Simulation summary

PET-MAD-S 1.6 (machine-learned potential) predicts that SnGe3Se8 (No. 81) has a G_VRH of 12.19 GPa, an isotropic Young's modulus in the Voigt–Reuss–Hill (VRH) scheme of 30.26 GPa, a stiffness matrix element C11 of 33.16 GPa, a stiffness matrix element C12 of 2.84 GPa, a stiffness matrix element C13 of 20.99 GPa and a stiffness matrix element C33 of 38.30 GPa.
r2SCAN+D3(BJ) predicts that InGaAlAs3 (No. 156) has a G_VRH of 38.02 GPa, an isotropic Young's modulus in the Voigt–Reuss–Hill (VRH) scheme of 96.72 GPa, a stiffness matrix element C11 of 125.4 GPa, a stiffness matrix element C12 of 48.29 GPa and a stiffness matrix element C13 of 34.12 GPa.
EAM (force field) gives Fe6AgNi (No. 187) a G_VRH of 36.58 GPa, an isotropic Young's modulus in the Voigt–Reuss–Hill (VRH) scheme of 98.98 GPa, a stiffness matrix element C11 of 164.5 GPa, a stiffness matrix element C12 of 99.95 GPa, a stiffness matrix element C13 of 69.64 GPa and a stiffness matrix element C33 of 202.3 GPa.
PET-OMat-S (machine-learned potential) predicts that HfTi2Ni2Si3 (No. 6) has a G_VRH of 48.94 GPa, an isotropic Young's modulus in the Voigt–Reuss–Hill (VRH) scheme of 129.9 GPa, a Hill-averaged Poisson ratio of 0.327, a polycrystalline longitudinal elastic wave velocity v_l of 5.317 km s⁻¹, a transverse sound velocity v_t of the polycrystalline aggregate of 2.697 km s⁻¹ and a Debye temperature from elastic constants of 367.5 K.
MACE-MPA-0 (machine-learned potential) predicts that HfTi2IrSi4 (Pm) has a G_VRH of 55.17 GPa, an isotropic Young's modulus in the Voigt–Reuss–Hill (VRH) scheme of 145.6 GPa, a Hill-averaged Poisson ratio of 0.320, a polycrystalline longitudinal elastic wave velocity v_l of 5.089 km s⁻¹, a transverse sound velocity v_t of the polycrystalline aggregate of 2.621 km s⁻¹ and a Debye temperature from elastic constants of 354.6 K.
SevenNet-0 (machine-learned potential) predicts that CoPtAl2 (No. 123) has a G_VRH of 35.62 GPa, an isotropic Young's modulus in the Voigt–Reuss–Hill (VRH) scheme of 99.83 GPa, a stiffness matrix element C11 of 180.8 GPa, a stiffness matrix element C12 of 151.5 GPa, a stiffness matrix element C13 of 164.6 GPa and a stiffness matrix element C33 of 218.2 GPa.
PET-OMat-S (machine-learned potential) gives GaVCSi (No. 156) a G_VRH of 19.07 GPa, an isotropic Young's modulus in the Voigt–Reuss–Hill (VRH) scheme of 53.94 GPa, a stiffness matrix element C11 of 112.3 GPa, a stiffness matrix element C12 of 88.57 GPa, a stiffness matrix element C13 of 94.30 GPa and a stiffness matrix element C33 of 216.5 GPa.
PET-OMat-S (machine-learned potential) predicts that Ag3Cu3Sn2 (Pm) has a G_VRH of 23.55 GPa and an isotropic Young's modulus in the Voigt–Reuss–Hill (VRH) scheme of 64.58 GPa.
MACE-MPA-0 (machine-learned potential) gives PbHgTe2 (No. 123) (at the lattice parameters of CdHgTe2) a G_VRH of 16.95 GPa, an isotropic Young's modulus in the Voigt–Reuss–Hill (VRH) scheme of 46.52 GPa, a stiffness matrix element C11 of 85.68 GPa, a stiffness matrix element C12 of 67.09 GPa, a stiffness matrix element C13 of 33.54 GPa and a stiffness matrix element C33 of 106.3 GPa.
SevenNet-l3i5 (machine-learned potential) gives RuNiGe2 (P4/mmm) a G_VRH of 21.47 GPa, an isotropic Young's modulus in the Voigt–Reuss–Hill (VRH) scheme of 61.74 GPa, a stiffness matrix element C11 of 209.5 GPa, a stiffness matrix element C12 of 186.5 GPa, a stiffness matrix element C13 of 143.8 GPa and a stiffness matrix element C33 of 168.9 GPa.
PET-OMat-S (machine-learned potential) gives Al2AsSb (No. 115) a G_VRH of 32.72 GPa, an isotropic Young's modulus in the Voigt–Reuss–Hill (VRH) scheme of 82.46 GPa, a stiffness matrix element C11 of 107.1 GPa, a stiffness matrix element C12 of 22.74 GPa, a stiffness matrix element C13 of 42.12 GPa and a stiffness matrix element C33 of 87.74 GPa.
DFT-PBE gives Ca3SSe2 (No. 187) a G_VRH of 30.00 GPa, an isotropic Young's modulus in the Voigt–Reuss–Hill (VRH) scheme of 74.93 GPa, a stiffness matrix element C11 of 89.14 GPa, a stiffness matrix element C12 of 30.34 GPa and a stiffness matrix element C13 of 24.91 GPa.
DFT-PBEsol gives MgZn5Se3Te3 (No. 156) (at the lattice parameters of CdZn5Se3Te3) a G_VRH of 20.92 GPa, an isotropic Young's modulus in the Voigt–Reuss–Hill (VRH) scheme of 55.19 GPa, a stiffness matrix element C11 of 80.63 GPa, a stiffness matrix element C12 of 36.87 GPa and a stiffness matrix element C13 of 30.14 GPa.
SevenNet-l3i5 (machine-learned potential) predicts that FePtNi2 (No. 166) has a G_VRH of 74.10 GPa, an isotropic Young's modulus in the Voigt–Reuss–Hill (VRH) scheme of 196.2 GPa, a stiffness matrix element C11 of 302.3 GPa, a stiffness matrix element C12 of 156.2 GPa, a stiffness matrix element C13 of 107.2 GPa and a stiffness matrix element C33 of 325.7 GPa.
PET-MAD-S 1.6+D3(BJ) (machine-learned potential) gives Al3PAsSb (Imm2) a G_VRH of 36.91 GPa, an isotropic Young's modulus in the Voigt–Reuss–Hill (VRH) scheme of 93.34 GPa, a Hill-averaged Poisson ratio of 0.265, an empirical Vickers hardness estimate of 5.573 GPa, a polycrystalline longitudinal elastic wave velocity v_l of 5.664 km s⁻¹ and a transverse sound velocity v_t of the polycrystalline aggregate of 3.205 km s⁻¹.
PET-MAD-S 1.6 (machine-learned potential) predicts that ZnSiN2 (No. 14) has a G_VRH of 92.29 GPa, an isotropic Young's modulus in the Voigt–Reuss–Hill (VRH) scheme of 236.9 GPa, a relative energy vs. the Pna21 polymorph of 93.92 meV atom⁻¹, a Hill-averaged Poisson ratio of 0.284, a polycrystalline longitudinal elastic wave velocity v_l of 8.095 km s⁻¹ and a transverse sound velocity v_t of the polycrystalline aggregate of 4.449 km s⁻¹.
DFT-PBEsol predicts that LuInGa2O6 (No. 164) has a G_VRH of 77.64 GPa, an isotropic Young's modulus in the Voigt–Reuss–Hill (VRH) scheme of 204.3 GPa, a stiffness matrix element C11 of 273.2 GPa, a stiffness matrix element C12 of 138.6 GPa, a stiffness matrix element C13 of 142.7 GPa and a stiffness matrix element C33 of 269.4 GPa.
rigid-ion Morse (force field) predicts that Ba3ZrTi2O9 (No. 164) has a G_VRH of 89.27 GPa, an isotropic Young's modulus in the Voigt–Reuss–Hill (VRH) scheme of 227.2 GPa, a stiffness matrix element C11 of 298.3 GPa, a stiffness matrix element C12 of 108.0 GPa, a stiffness matrix element C13 of 91.90 GPa and a stiffness matrix element C33 of 316.8 GPa.
SevenNet-0+D3(BJ) (machine-learned potential) predicts that Sb2SSeI2 (Pmn21) has a G_VRH of 7.88 GPa, an isotropic Young's modulus in the Voigt–Reuss–Hill (VRH) scheme of 20.99 GPa and a Hill-averaged Poisson ratio of 0.331.
PET-OMat-S (machine-learned potential) predicts that TiCoAl2 (No. 166) has a G_VRH of 40.26 GPa, an isotropic Young's modulus in the Voigt–Reuss–Hill (VRH) scheme of 108.0 GPa, a stiffness matrix element C11 of 188.1 GPa, a stiffness matrix element C12 of 74.33 GPa, a stiffness matrix element C13 of 65.40 GPa and a stiffness matrix element C33 of 238.7 GPa.
MACE-MPA-0+D3(BJ) (machine-learned potential) gives Ba3ZrSn2O9 (No. 65) a G_VRH of 86.04 GPa, an isotropic Young's modulus in the Voigt–Reuss–Hill (VRH) scheme of 214.9 GPa, a Hill-averaged Poisson ratio of 0.249, a polycrystalline longitudinal elastic wave velocity v_l of 6.203 km s⁻¹, a transverse sound velocity v_t of the polycrystalline aggregate of 3.587 km s⁻¹ and a Debye temperature from elastic constants of 484.5 K.
rigid-ion Morse (force field) gives Ba4ZrSn3O12 (Im-3m) a G_VRH of 94.88 GPa, an isotropic Young's modulus in the Voigt–Reuss–Hill (VRH) scheme of 237.6 GPa, a stiffness matrix element C11 of 289.2 GPa, a stiffness matrix element C12 of 95.17 GPa, a stiffness matrix element C44 of 93.49 GPa and a Hill-averaged Poisson ratio of 0.252.
DFT (LDA) gives GaAlAsBi (No. 24) a G_VRH of 33.61 GPa, an isotropic Young's modulus in the Voigt–Reuss–Hill (VRH) scheme of 84.48 GPa, a Hill-averaged Poisson ratio of 0.257, a polycrystalline longitudinal elastic wave velocity v_l of 4.120 km s⁻¹, a transverse sound velocity v_t of the polycrystalline aggregate of 2.357 km s⁻¹ and a Debye temperature from elastic constants of 262.8 K.
PET-OMat-S (machine-learned potential) gives ThNi4Al8 (I4/mmm) a G_VRH of 79.16 GPa, an isotropic Young's modulus in the Voigt–Reuss–Hill (VRH) scheme of 194.9 GPa, a stiffness matrix element C11 of 260.6 GPa, a stiffness matrix element C12 of 59.93 GPa, a stiffness matrix element C13 of 52.62 GPa and a stiffness matrix element C33 of 237.4 GPa.
MACE-MPA-0 (machine-learned potential) predicts that Ge3Sn3N8 (No. 174) has a G_VRH of 47.37 GPa, an isotropic Young's modulus in the Voigt–Reuss–Hill (VRH) scheme of 125.7 GPa, a stiffness matrix element C11 of 182.7 GPa, a stiffness matrix element C12 of 94.95 GPa, a stiffness matrix element C13 of 72.01 GPa and a stiffness matrix element C33 of 247.5 GPa.
MACE-MPA-0 (machine-learned potential) gives CaLaBi2O6 (No. 225) a G_VRH of 34.12 GPa, an isotropic Young's modulus in the Voigt–Reuss–Hill (VRH) scheme of 92.13 GPa, a stiffness matrix element C11 of 234.9 GPa, a stiffness matrix element C12 of 35.96 GPa, a stiffness matrix element C44 of 13.36 GPa and a Hill-averaged Poisson ratio of 0.350.
PBEsol+D3(BJ)+SOC predicts that CuAu-ordered Ga2AsSb (No. 115) (remark: doubtful) has a G_VRH of 34.65 GPa, an isotropic Young's modulus in the Voigt–Reuss–Hill (VRH) scheme of 88.00 GPa, a stiffness matrix element C11 of 115.5 GPa, a stiffness matrix element C12 of 28.54 GPa, a stiffness matrix element C13 of 47.21 GPa and a stiffness matrix element C33 of 96.49 GPa.
DFT-PBE gives chalcopyrite CdSnSb2 a G_VRH of 16.96 GPa, an isotropic Young's modulus in the Voigt–Reuss–Hill (VRH) scheme of 44.02 GPa, a stiffness matrix element C11 of 51.74 GPa, a stiffness matrix element C12 of 28.71 GPa, a stiffness matrix element C13 of 28.62 GPa and a stiffness matrix element C33 of 51.09 GPa.
PET-OMat-S (machine-learned potential) gives Ru2CoPdSi8 (No. 160) a G_VRH of 37.54 GPa, an isotropic Young's modulus in the Voigt–Reuss–Hill (VRH) scheme of 104.1 GPa, a stiffness matrix element C11 of 193.4 GPa, a stiffness matrix element C12 of 125.8 GPa, a stiffness matrix element C13 of 131.4 GPa and a stiffness matrix element C33 of 209.4 GPa.
PET-OMAD-S (machine-learned potential) predicts that CaSnBi2 (P4/mmm) has a G_VRH of 13.90 GPa, an isotropic Young's modulus in the Voigt–Reuss–Hill (VRH) scheme of 37.92 GPa, a stiffness matrix element C11 of 61.18 GPa, a stiffness matrix element C12 of 41.91 GPa, a stiffness matrix element C13 of 39.68 GPa and a stiffness matrix element C33 of 55.05 GPa.
PET-OMat-S (machine-learned potential) gives Ti2RhGa (No. 47) a G_VRH of 36.54 GPa, an isotropic Young's modulus in the Voigt–Reuss–Hill (VRH) scheme of 101.0 GPa, a Hill-averaged Poisson ratio of 0.382, a polycrystalline longitudinal elastic wave velocity v_l of 5.126 km s⁻¹, a transverse sound velocity v_t of the polycrystalline aggregate of 2.241 km s⁻¹ and a Debye temperature from elastic constants of 303.4 K.
GFN1-xTB (tight binding) predicts that In4As3P (P-43m) has a G_VRH of 15.96 GPa, an isotropic Young's modulus in the Voigt–Reuss–Hill (VRH) scheme of 43.73 GPa, a stiffness matrix element C11 of 70.66 GPa, a stiffness matrix element C12 of 48.65 GPa and a stiffness matrix element C44 of 20.49 GPa.